Simulation summary

Within ωB97M-V//r2SCAN+rVV10, the reaction Hf(NMe2)4 → HfC8H24N4(H)* (in which the surface's O-H bond parts, with what it took from the surface in brackets; Hf(NMe2)4 = tetrakis(dimethylamido)hafnium) at a full inhibitor layer of FC6H4NH2 (bound by FC6H4NH2 + OH* → C6H5NF* + H2O; 3.3 per nm²), less one molecule per cell, on a-HfO2 with a surface OH coverage of 6.7 per nm² (1.19 nm² cell) (remark: not checked against measurements; one patch of a glass that a learned potential made) is found to have a reaction energy with the products still adsorbed, referenced to the separated reactants of -1.66 eV.